Crystal, Space group, System, Method, Remark, top zone-centre optical mode [cm^-1], measured
MoCr3O8, Pm, -, PET-OMat-S (machine-learned potential), without LO-TO splitting, 656, -
hcp Zn, -, -1% uniaxial strain along [0001], PET-OMat-S (machine-learned potential), doubtful: it relaxed to a cell whose proportions differ from the given one's by over 8%; without LO-TO splitting, 174, "unstrained Zn (hcp, P63/mmc): highest zone-centre phonon 4.57 THz (80 K, Γ3+ mode)"
CV2, P-3m1, "+2.25% biaxial strain in the (0001) plane, other dimensions held", DFT-PBEsol, without LO-TO splitting, 670, -
Ba2SI2, Ibam, -, DFT-PBE, without LO-TO splitting, 257, -